Compound, Space group, System, Method, Peak p-type ZT at 600 K with the lattice thermal conductivity scaled from 300 K
ordered Mg0.25Hg0.25Zn0.5Se, "I-42m, no. 121", -, "derived from AMSET without the carriers' screening of phonons (r2SCAN's bands fitted to HSE06's, with spin-orbit coupling), and from the phonons' Boltzmann equation (r2SCAN+rVV10)", 0.36
AgCu3O2, "Cmce, no. 64", temperature: 300, "derived from AMSET without the carriers' screening of phonons (r2SCAN's bands fitted to HSE06's, with spin-orbit coupling), and from the phonons' Boltzmann equation (r2SCAN+U)", 0.35
ordered Cd0.5Zn0.5Sb, "Pca2_1, no. 29", temperature: 300, "derived from AMSET without the carriers' screening of phonons (r2SCAN's bands fitted to HSE06's, with spin-orbit coupling), and from the phonons' Boltzmann equation (r2SCAN)", 1.26
PbCu2O2, "C2/c, no. 15", temperature: 300, "derived from AMSET without the carriers' screening of phonons (r2SCAN's bands fitted to HSE06's, with spin-orbit coupling), and from the phonons' Boltzmann equation (r2SCAN+U)", 0.26
Ag3NSeO3, "R3c, no. 161", -, "derived from AMSET without the carriers' screening of phonons (r2SCAN's bands fitted to HSE06's, with spin-orbit coupling), and from the phonons' Boltzmann equation (r2SCAN)", 0.4
Cu2HgSiTe4, Pmn21, -, "derived from AMSET without the carriers' screening of phonons (r2SCAN's bands fitted to HSE06's, with spin-orbit coupling), and from the phonons' Boltzmann equation (r2SCAN)", 0.62
HgIn4P4S, "R3m, no. 160", -, "derived from AMSET without the carriers' screening of phonons (r2SCAN's bands fitted to HSE06's, with spin-orbit coupling), and from the phonons' Boltzmann equation (r2SCAN+rVV10)", 0.28
chalcopyrite AgInS2, I-42d, "temperature: 600, bands: hse06, carriers: holes, doping: 19", "derived from AMSET without the carriers' screening of phonons (r2SCAN's bands fitted to HSE06's, with spin-orbit coupling), and from the phonons' Boltzmann equation (r2SCAN+rVV10)", 0.93
CsCu2VTe4, C2, "temperature: 600, bands: hse06, carriers: holes, doping: 19", "derived from AMSET without the carriers' screening of phonons (r2SCAN's bands fitted to HSE06's, with spin-orbit coupling), and from the phonons' Boltzmann equation (r2SCAN+rVV10)", 0.77
ordered SnTe0.2S0.8, "Cc, no. 9", temperature: 300, "derived from AMSET without the carriers' screening of phonons (r2SCAN's bands fitted to HSE06's, with spin-orbit coupling), and from the phonons' Boltzmann equation (r2SCAN+rVV10)", 0.48
ordered CdSb0.5As0.5, "Pca2_1, no. 29", "temperature: 600, bands: hse06, carriers: holes, doping: 19", "derived from AMSET without the carriers' screening of phonons (r2SCAN's bands fitted to HSE06's, with spin-orbit coupling), and from the phonons' Boltzmann equation (r2SCAN+rVV10)", 0.8
MgTe8, "C2, no. 5", temperature: 300, "derived from AMSET without the carriers' screening of phonons (r2SCAN's bands fitted to HSE06's, with spin-orbit coupling), and from the phonons' Boltzmann equation (r2SCAN+rVV10)", 1.61